Q: What does HSEsol give for Ag15MgCd8AlGe7Se32 (P1)?
A: The formation energy is -0.44 eV/atom.

Task: estimate the r2SCAN meta-GGA result for YNi7O12 (Im-3).
Answer: net spin moment 0.35 μB/atom

Q: What does HSE06 hybrid DFT give for Cs4Na3CaSbTe3 (P21/m)?
A: The calculated energy band gap is 2.06 eV.

Q: What does r²SCAN+rVV10 give for LiBi3O3SICl (P21/m) (remark: with spin-orbit coupling)?
A: The ΔE vs. competing phases is 48 meV per atom.

Task: estimate the DFT (PBEsol) result for the (001) surface plane of Ba4La2Cu5TaO14 (P4/mbm).
Answer: γ_surf 1.24 J/m^2

Q: What does r²SCAN+rVV10 give for the (10-11) surface of LiSr2CuAs2 (P-6m2)?
A: The γ_surf is 0.91 J/m^2.

Task: estimate the r²SCAN+U result for Ba2CuIrO6 (I4/m).
Answer: compression modulus 126 GPa

Task: estimate the HSE06 hybrid DFT result for Be2GaSi2N5 (P21).
Answer: calculated minimum direct band gap 6.25 eV

Q: What does r²SCAN+rVV10 give for MgIr2S4 (Fd-3m)?
A: The calculated density is 6.88 g/cm3, the ΔE vs. competing phases is 61 meV per atom and the cohesive energy is 4.98 eV/atom.

Task: estimate the HSE06 hybrid DFT result for Zn2TaN3 (Cmc21).
Answer: formation energy -0.58 eV/atom

Task: estimate the r²SCANh result for Zn8Al7GeSiP7S8 (Cm).
Answer: calculated density 3.31 g/cm3

Task: estimate the r²SCAN+rVV10 result for titanium triselenide (TiSe3) (P21/m).
Answer: shear modulus G 23 GPa and Young's modulus (Y) 57 GPa

Q: What does r2SCAN meta-GGA give for the (110) surface plane of Hf2IrN2 (I4/mmm)?
A: The work function Φ is 3.46 eV.

Task: estimate the r2SCAN meta-GGA result for ZnPdO3 (R-3).
Answer: formation energy -0.94 eV/atom

Task: estimate the r2SCAN meta-GGA result for K6AgPt2(HSO3)(SO3)3Cl4 (P1).
Answer: volume 18.6 A^3/atom

Q: What does r2SCAN meta-GGA give for the (311) surface of spinel MgIn2O4 (Fd-3m) (remark: may be polar)?
A: The γ_surf is 1.50 J/m^2.